A Si atom (in C5H15N2Si; bonded to 2 N and C, and to O of the surface) of the adsorbed product of the step O-H* + SiMe2(NMe2)2 → O-SiMe(NMe2)2* + CH4 on amorphous SiO2 with 4.1 OH per nm² (coverage 0.69 per nm²) was studied in r2SCAN on r2SCAN+rVV10 geometries (remark: one small patch, and a learned potential made the glass; the surface is metastable, as it has a lower form; the product may have lower forms), where its net Bader charge of the silicon atom in the ground state equals 3.04 e, its Bader charge on core-ionised Si, counting the hole's positive charge equals 2.84 e and its extra electrons in the adsorbate's Bader volumes with the core hole relative to the ground state (overestimate of charge transfer) equals 0.20.

Within r2SCAN on r2SCAN+rVV10 geometries, a surface Si atom (bonded to Cl and 3 Si; 3.2 Å below the adsorbate-free surface's top heavy atom) beside intact adsorbed RuO4 on Cl/Si(100)-(2×1) (1 ML, one Cl per dimer atom) (coverage 0.85 per nm²) (remark: at best metastable, as a reacted form is lower; a bond of the surface opens) is found to have a net Bader charge of the silicon atom in the ground state of 0.43 e and a Bader charge on core-ionised Si, counting the hole's positive charge of -0.64 e.